MACE-MPA-0 (machine-learned potential) run on NbPb₂O₄ (I4/mmm) finished: cell volume per atom = 16 Å3/atom
hybrid DFT (HSE06) run on HgLiNaTe₂ (I4̄m2) finished: cell volume per atom = 29 Å3/atom
rSCAN run on Al₄Ta₂Zr (I4/mmm) finished: cell volume per atom = 17 Å3/atom
SG4 run on GaIn₅P₃Sb₃ (P3m1), +2.4% strain applied along the [0001] axis finished: cell volume per atom = 29 Å3/atom
PET-OMAD-S (machine-learned potential) run on Ca₂BaNP (P4/mmm), at 3 GPa finished: cell volume per atom = 23 Å3/atom
SevenNet-l3i5 (machine-learned potential) run on TaTi3V6W2 (R-3m), R-3m order with 50% unlike pairs finished: cell volume per atom = 16 Å3/atom
DFT-PBEsol run on YPt3B2 (P6/mmm) finished: cell volume per atom = 14 Å3/atom
DFT-PBEsol run on Y₆AsP₄Bi (C2/m), -0.8% strain applied along the [001] axis finished: cell volume per atom = 23 Å3/atom